## hexagonal MgCo6P4 (P-6m2, #187)
r2SCAN results
elongation of the crystal's equilibrium form: 1
Wulff shape flatness: 1.139
weighted surface energy of the Wulff shape: 1.73 J m⁻²
formation energy ΔE_f for a 5 nm crystallite: -0.384 eV/atom
sphericity of the Wulff shape: 0.94

## orthorhombic ZrNb3 (Immm, #71)
r2SCAN results
elongation of the crystal's equilibrium form: 1
Wulff shape flatness: 1.01
weighted surface energy of the Wulff shape: 1.991 J m⁻²
formation energy ΔE_f for a 5 nm crystallite: 0.369 eV/atom
sphericity of the Wulff shape: 0.96

## tetragonal Ca2LaZn (I4/mmm, #139)
r2SCAN+rVV10 results
elongation of the crystal's equilibrium form: 1
Wulff shape flatness: 1.21
Wulff area fraction of the main facet family: 24 %
weighted surface energy of the Wulff shape: 0.773 J m⁻²
formation energy ΔE_f for a 5 nm crystallite: 0.058 eV/atom
sphericity of the Wulff shape: 0.94

## α-manganese monoarsenide (P63/mmc, #194)
r2SCAN results
elongation of the crystal's equilibrium form: 1
Wulff shape flatness: 1.08
Wulff area fraction of the main facet family: 42 %
weighted surface energy of the Wulff shape: 0.857 J m⁻²
formation energy ΔE_f for a 5 nm crystallite: -0.328 eV/atom
sphericity of the Wulff shape: 0.94

## tetragonal MgV2Ru3 (P4/mmm, #123)
r2SCAN+rVV10 results
elongation of the crystal's equilibrium form: 1
Wulff shape flatness: 1.31
Wulff area fraction of the main facet family: 25 %
weighted surface energy of the Wulff shape: 2.75 J m⁻²
formation energy ΔE_f for a 5 nm crystallite: -0.047 eV/atom
sphericity of the Wulff shape: 0.95

## orthorhombic perovskite calcium manganate
r2SCAN results
elongation of the crystal's equilibrium form: 1
weighted surface energy of the Wulff shape: 1.363 J m⁻²
formation energy ΔE_f for a 5 nm crystallite: -2.509 eV/atom

## InZr3N2 (P63/mmc)
r2SCAN results
elongation of the crystal's equilibrium form: 1.2
Wulff shape flatness: 1
Wulff area fraction of the main facet family: 48.6 %
weighted surface energy of the Wulff shape: 1.66 J m⁻²
formation energy ΔE_f for a 5 nm crystallite: -1.236 eV/atom
sphericity of the Wulff shape: 0.94

## orthorhombic Ba3Bi2O (Cmcm, #63)
r2SCAN+rVV10 results
elongation of the crystal's equilibrium form: 1.05
Wulff shape flatness: 1.231
Wulff area fraction of the main facet family: 26 %
weighted surface energy of the Wulff shape: 0.55 J m⁻²
formation energy ΔE_f for a 5 nm crystallite: -1.505 eV/atom
sphericity of the Wulff shape: 0.95

## monoclinic Y2Zr2N3 (C2/m, #12)
r2SCAN results
elongation of the crystal's equilibrium form: 1.18
Wulff shape flatness: 1
Wulff area fraction of the main facet family: 67.2 %
weighted surface energy of the Wulff shape: 1.40 J m⁻²
formation energy ΔE_f for a 5 nm crystallite: -1.477 eV/atom
sphericity of the Wulff shape: 0.83

## orthorhombic Ta3Al (Cmcm, #63)
r2SCAN results
elongation of the crystal's equilibrium form: 1.07
Wulff shape flatness: 1.009
Wulff area fraction of the main facet family: 30 %
weighted surface energy of the Wulff shape: 2.51 J m⁻²
formation energy ΔE_f for a 5 nm crystallite: 0.151 eV/atom
sphericity of the Wulff shape: 0.95

## CdZn4Se5 (I-4m2)
r2SCAN+rVV10 results
elongation of the crystal's equilibrium form: 1
Wulff shape flatness: 1
Wulff area fraction of the main facet family: 66 %
weighted surface energy of the Wulff shape: 0.53 J m⁻²
formation energy ΔE_f for a 5 nm crystallite: -0.697 eV/atom
sphericity of the Wulff shape: 0.907

## tetragonal strontium tungsten oxide
r2SCAN+rVV10 results
elongation of the crystal's equilibrium form: 1
Wulff shape flatness: 1.156
Wulff area fraction of the main facet family: 37 %
weighted surface energy of the Wulff shape: 0.79 J m⁻²
formation energy ΔE_f for a 5 nm crystallite: -2.832 eV/atom
sphericity of the Wulff shape: 0.94